A neutral vacant iodine site (Va_I) in CsMnI3 (cesium manganese triiodide) in No. 194 (30-atom supercell, referenced to the pure elements) was studied in DFT-PBEsol (remark: doubtful: it includes the strain energy of another functional's geometry), where its formation enthalpy equals 3.01 eV.